[PBEsol ΔSCF on r2SCAN geometries] molybdenite (MoS₂) in #194, Hᵢ center, 2H polytype, at the measured lattice, charge +1, atom: Mo with 6 S at 2.37 to 2.42 Å, 3.4 Å from the defect (remark: such values missed their lab check, which had only other elements): binding-energy shift of the Mo 3d photoemission peak from its position in the defect-free material = 0.44 eV